1. In6N2P3Sb (Pm, #6), (010)-plane biaxial strain: +0.5%: DFT-r2SCAN longest distance from Sb to its first shell of neighbours 2.781 Å, strain normal to the (010) plane -0.459 %